{"formula": "orthorhombic SiSeS", "sg": "Cmmm", "xc": "r2SCAN+rVV10 shifted to the HSE06 gap", "direct absorption onset at α = 1 μm⁻¹ [eV]": 3.40, "computed absorption onset relative to the band gap [eV]": 0.36, "direct absorption onset at α = 10 μm⁻¹ [eV]": 3.72, "absorption coefficient at 589 nm from direct transitions [per μm]": 0.00, "limiting efficiency of a 0.5-micrometre-thick solar cell based on the direct absorption spectrum [%]": 1.9}
{"formula": "trigonal RbCdCrBr6", "sg": "P312", "xc": "r2SCAN+U+rVV10 shifted to the HSE06 gap", "direct absorption onset at α = 1 μm⁻¹ [eV]": 3.29, "computed absorption onset relative to the band gap [eV]": 0.10, "direct absorption onset at α = 10 μm⁻¹ [eV]": 3.41, "absorption coefficient at 589 nm from direct transitions [per μm]": 0.00, "limiting efficiency of a 0.5-micrometre-thick solar cell based on the direct absorption spectrum [%]": 2.2}